First-principles data

When SiO2 (quartz, P3121) is measured, the refractive index is 1.54 (at 633 nm). When SiO2 (α-quartz, P3121) is measured, the electronic permittivity is 2.4.
Q: What does r²SCAN give for orthorhombic tridymite (silicon(IV) oxide) (space group C2221)?
A: The lowest q = 0 optical phonon frequency ν_opt (minus sign if imaginary) is 51.06 cm^-1, the orientationally averaged electronic relative permittivity ε_r,∞ is 2.153 and the mean long-wavelength refractive index is 1.467.

Q: What does r²SCAN give for Si11Sn (space group C222) (+0.75% biaxial strain parallel to (001)) (remark: doubtful)?
A: The total energy per atom referenced to zero strain is 1.280 meV per atom.